{"formula": "tetragonal SrTiO3", "sg": "I4/mcm", "case": "Os on Ti's site, charge +2, spin 1, about C1 symmetry, nucleus: Os with 6 O at 1.87 to 1.96 Å, part of the defect and with the most spin", "xc": "DD-PBE0 on HSE06 geometries", "remark": "transition-metal guests' couplings missed their lab check; much of the isotropic part may be the PAW potential's error; the PAW potential made test molecules' isotropic parts too large; some of the distortion may be the host's own; the orbital term is left out, and may be large; the isotropic part lacks core polarization", "¹⁸⁹Os HFC constant a_iso [MHz]": -312}
{"formula": "sapphire (Al2O3)", "case": "substitutional osmium impurity at the aluminum site (Os_Al), charge 0, spin 1/2, about C3 symmetry, nucleus: Os with 6 O at 2.02 to 2.04 Å, part of the defect and with the most spin", "xc": "DFT-HSE06", "remark": "transition-metal guests' couplings missed their lab check; much of the isotropic part may be the PAW potential's error; the PAW potential made test molecules' isotropic parts too large; the orbital term is left out, and may be large; the isotropic part lacks core polarization; in a test radical the isotropic part was over 25% off the all-electron value", "¹⁸⁹Os HFC constant a_iso [MHz]": -306}